Computed values

BaNb₂O₃(AsO₄)₂ (space group R3̄c), temperature: 300, mass of: As, mass: 31.0; Boltzmann equation in r2SCAN, with As's mass set to 31; relative coherence contribution to the lattice thermal conductivity at 300 K (BTE, r2SCAN, one element's mass changed) 45.80 %; 4-phonon to total scattering rate ratio τ_4ph⁻¹/τ_tot⁻¹ for heat-carrying modes with one element's mass rescaled (phonon BTE, r2SCAN, 300 K) 22.4 %; mean free path above which phonons carry half of the heat at 300 K (Boltzmann transport equation, r²SCAN, altered mass for one element) 1.6 nm; r2SCAN phonon thermal conductivity in the a direction at 300 K from Boltzmann transport theory with one element's mass artificially altered 1.31 W/(m K); phonon thermal conductivity along the b axis at T = 300 K from r²SCAN Boltzmann transport calculations with the mass of one atomic species modified 1.31 W/(m K); phonon thermal conductivity in the c direction at 300 K from the BTE with r2SCAN force constants and one element assigned a different mass 1.07 W/(m K)
fergusonite lutetium tantalate (space group C2/c), temperature: 300, mass of: Ta, mass: 92.9; Boltzmann equation in r2SCAN, with Ta's mass set to 92.9; relative coherence contribution to the lattice thermal conductivity at 300 K (BTE, r2SCAN, one element's mass changed) 6.99 %; 4-phonon to total scattering rate ratio τ_4ph⁻¹/τ_tot⁻¹ for heat-carrying modes with one element's mass rescaled (phonon BTE, r2SCAN, 300 K) 5.3 %; mean free path above which phonons carry half of the heat at 300 K (Boltzmann transport equation, r²SCAN, altered mass for one element) 26.6 nm; r2SCAN phonon thermal conductivity in the a direction at 300 K from Boltzmann transport theory with one element's mass artificially altered 6.34 W/(m K); phonon thermal conductivity along the b axis at T = 300 K from r²SCAN Boltzmann transport calculations with the mass of one atomic species modified 4.53 W/(m K); phonon thermal conductivity in the c direction at 300 K from the BTE with r2SCAN force constants and one element assigned a different mass 6.49 W/(m K)
Cu₃PSe₂S₂ (space group C2), temperature: 300, mass of: P, mass: 200.0; Boltzmann equation in r2SCAN, with P's mass set to 200; relative coherence contribution to the lattice thermal conductivity at 300 K (BTE, r2SCAN, one element's mass changed) 2.82 %; 4-phonon to total scattering rate ratio τ_4ph⁻¹/τ_tot⁻¹ for heat-carrying modes with one element's mass rescaled (phonon BTE, r2SCAN, 300 K) 12.8 %; mean free path above which phonons carry half of the heat at 300 K (Boltzmann transport equation, r²SCAN, altered mass for one element) 117.4 nm; r2SCAN phonon thermal conductivity in the a direction at 300 K from Boltzmann transport theory with one element's mass artificially altered 4.59 W/(m K); phonon thermal conductivity along the b axis at T = 300 K from r²SCAN Boltzmann transport calculations with the mass of one atomic species modified 3.86 W/(m K); phonon thermal conductivity in the c direction at 300 K from the BTE with r2SCAN force constants and one element assigned a different mass 4.14 W/(m K)
CaSnO3 (space group R-3), temperature: 300, grain: 20, mass of: Ca, mass: 24.3; Boltzmann equation in r2SCAN+rVV10, with Ca's mass set to 24.3; relative coherence contribution to the lattice thermal conductivity at 300 K (BTE, r2SCAN, one element's mass changed) 2.33 %; 4-phonon to total scattering rate ratio τ_4ph⁻¹/τ_tot⁻¹ for heat-carrying modes with one element's mass rescaled (phonon BTE, r2SCAN, 300 K) 3.1 %; mean free path above which phonons carry half of the heat at 300 K (Boltzmann transport equation, r²SCAN, altered mass for one element) 83.0 nm; r2SCAN phonon thermal conductivity in the a direction at 300 K from Boltzmann transport theory with one element's mass artificially altered 15.24 W/(m K); phonon thermal conductivity along the b axis at T = 300 K from r²SCAN Boltzmann transport calculations with the mass of one atomic species modified 15.24 W/(m K); phonon thermal conductivity in the c direction at 300 K from the BTE with r2SCAN force constants and one element assigned a different mass 10.65 W/(m K)